Simulation summary

According to r2SCAN+U, LaCe2O4Br in No. 10 has a ΔEf of -3.58 eV atom⁻¹.

At the r2SCAN meta-GGA level, Zr3RhGa5 in No. 189 shows an interband contribution to ε2 at 3 eV of 19 and an interband contribution to ε2 at 5 eV of 11.

According to r2SCAN+rVV10 shifted to the HSE06 gap, Tl3Re2OCl10 in No. 139 has a refractive index n (λ → ∞) of 2.26, an optical permittivity ε_opt of 5.13, a n(589 nm) of 2.47, a long-wavelength birefringence of 0.351, a birefringence at 589 nm of 0.690 and a direct absorption onset at α = 1 μm⁻¹ of 1.58 eV.

According to r2SCAN meta-GGA, CaCrOTe2 in C2/m has a calculated fundamental gap including spin–orbit effects of 0.00 eV.